{"compound": "amorphous HfO2 with 6.7 OH per nm²", "system": "reaction CH3O3S* + H* → MeSO3H at a full inhibitor layer of methanesulfonic acid (bound by MeSO3H + OH* → CH3SO3* + H2O; 4.2 per nm²), 1.19 nm² cell", "method": "transition-state theory on rev-vdW-DF2//r2SCAN+rVV10", "remark": "r2SCAN+rVV10 missed its lab check on layers' densities and losses; a higher saddle may lie on the way; one patch of a glass that a learned potential made", "Arrhenius activation energy of the forward reaction (250 °C) [eV]": 1.15, "log10 of the rate constant of the forward reaction in s⁻¹ (250 °C)": 2.9}
{"compound": "a-Si3N4 with 4.3 NH2/nm² and 4.3 NH/nm²", "system": "reaction C4H11N* → C4H8 + H2N* + H* at a full inhibitor layer of butylamine (bound by BuNH2 → C4H11N*; 1.7 per nm²), lateral cell area: 1.16 nm²", "method": "transition-state theory on rev-vdW-DF2//r2SCAN+rVV10", "remark": "r2SCAN+rVV10 missed its lab check on layers' densities and losses; its edge-sharing tetrahedra may be unusually reactive; one patch of a glass that a learned potential made; other bonds change too; the initial surface has a lower form; the slab has a lower form", "Arrhenius activation energy of the forward reaction (250 °C) [eV]": 1.13, "log10 of the rate constant of the forward reaction in s⁻¹ (250 °C)": 1.9}